With r2SCAN+U, we obtain for Ba4CuRe2O12 [C2/m, monoclinic] a calculated band gap of 2.09 eV.
Calculations on ScNiGa4 [Cmcm, orthorhombic] with r2SCAN yield a calculated band gap of 0.00 eV.